At the PET-OMAD-S (machine-learned potential) level, rhombohedral BaTiO3 [R3m] shows a total energy with respect to the Amm2 structure of -0.33 meV per atom.
According to PET-OMat-S (machine-learned potential), cubic SiSn [No. 221] has a total energy with respect to the Amm2 structure of 143.6 meV per atom.
At the DFT (LDA) level, Sr2ZrTiO6 [P4mm] (remark: doubtful: it includes the strain energy of another functional's geometry) shows a total energy with respect to the Amm2 structure of 0.87 meV per atom.
According to DFT-PBEsol, rhombohedral lead zirconate titanate 50/50 [No. 160] (remark: doubtful: it includes the strain energy of another functional's geometry) has a total energy with respect to the Amm2 structure of -5.19 meV per atom.